Formula & Symmetry & System & Method & Calculated direct band gap [eV] \\
\hline
ordered In$_{0.2}$Ga$_{0.2}$Al$_{0.6}$As(11$\bar{2}$0) surface & #160 & 8.2 Å thick film & DFT-PBE & 1.391 \\